Calculated properties

vdW-DF-C09 predicts that CsKLi2Cd2O4 (No. 8) has a mixing energy relative to CsLiCdO2 and KLiCdO2 in the C2/m structure of 10.85 meV atom⁻¹.